{"compound": "Ga4BAs3Sb2", "space_group": "Cm, No. 8", "system": "neutral Sb_{i} center, supercell size: 30 atoms", "method": "DFT-r2SCAN", "maximum host-atom displacement [Å]": 1.420}
{"compound": "FeHfB4", "space_group": "Cmmm, No. 65", "system": "neutral C_{i} center, supercell size: 24 atoms", "method": "DFT-r2SCAN", "maximum host-atom displacement [Å]": 0.264}